| formula | space group | case | theory | surface energy [J/m2] |
|---|---|---|---|---|
| Nb2CuSi2 | C2/m | (001) surface | r2SCAN+rVV10 | 2.17 |